First-principles data

compound & case & theory & remark & result \\
\hline
vacancy-compensated Ba-doped Pca2₁ Hf₀.₅Zr₀.₅O₂, Ba on 3.12% of cation sites and vacancies on 1.56% of O sites & (111) film, +1% epitaxial strain, one Zr₁₆Hf₁₅BaO₆₃ SQS supercell & r2SCAN+rVV10 & - & mean Bader charge on Ba atoms 1.53 e; mean Bader charge on Hf atoms 2.73 e; mean Bader charge on Zr atoms 2.68 e; mean Bader charge on O atoms -1.36 e \\
charge-compensated Ba-doped HfO₂, space group Pbcn (No. 60), 6.25% cation-site doping, 3.12% of O sites vacant & zero pressure, one Hf₃₀Ba₂O₆₂ SQS & r2SCAN+rVV10 & - & mean Bader charge on Ba atoms 1.56 e; mean Bader charge on Hf atoms 2.72 e; mean Bader charge on O atoms -1.37 e \\
vacancy-compensated Ba-doped Hf₀.₅Zr₀.₅O₂ (monoclinic, P21/c) with 9.38% Ba on cation sites and 4.69% vacancies on O sites & zero pressure, one Zr₁₅Hf₁₄Ba₃O₆₁ SQS & r2SCAN+rVV10 & - & mean Bader charge on Ba atoms 1.55 e; mean Bader charge on Hf atoms 2.70 e; mean Bader charge on Zr atoms 2.67 e; mean Bader charge on O atoms -1.35 e \\
vacancy-compensated Ba-doped Pca2₁ ZrO₂, Ba on 3.12% of cation sites and vacancies on 1.56% of O sites & (001) film, +1% epitaxial strain, one Zr₃₁BaO₆₃ SQS supercell & r2SCAN+rVV10 & - & mean Bader charge on Ba atoms 1.54 e; mean Bader charge on Zr atoms 2.69 e; mean Bader charge on O atoms -1.35 e \\
monoclinic (P21/c) Hf0.75Zr0.25O2 with Ba on 3.12% of the cation sites and compensating vacancies on 1.56% of the O sites & stress-free, one quasi-random Hf23Zr8BaO63 cell & r2SCAN+rVV10 & - & mean Bader charge on Ba atoms 1.53 e; mean Bader charge on Hf atoms 2.72 e; mean Bader charge on Zr atoms 2.68 e; mean Bader charge on O atoms -1.36 e \\
vacancy-compensated Ba-doped HfO₂ (monoclinic, P21/c) with 6.25% Ba on cation sites and 3.12% vacancies on O sites & Hf₃₀Ba₂O₆₂ SQS supercell, one configuration, matched to the polar phase's (001) plane at +2% biaxial strain, own lowest-energy orientation & r2SCAN+rVV10 & the monoclinic phase is strongly distorted & mean Bader charge on Ba atoms 1.54 e; mean Bader charge on Hf atoms 2.71 e; mean Bader charge on O atoms -1.36 e \\
antipolar orthorhombic (Pbca) ZrO2 with Ba on 3.12% of the cation sites and compensating vacancies on 1.56% of the O sites & stress-free, one quasi-random Zr31BaO63 cell & r2SCAN+rVV10 & - & mean Bader charge on Ba atoms 1.54 e; mean Bader charge on Zr atoms 2.68 e; mean Bader charge on O atoms -1.34 e \\
charge-compensated Ba-doped HfO₂, space group Pbcn (No. 60), 3.12% cation-site doping, 1.56% of O sites vacant & Hf₃₁BaO₆₃ SQS supercell, one configuration, matched to the polar phase's (111) plane at +3% biaxial strain, own lowest-energy orientation & r2SCAN+rVV10 & - & mean Bader charge on Ba atoms 1.55 e; mean Bader charge on Hf atoms 2.73 e; mean Bader charge on O atoms -1.37 e \\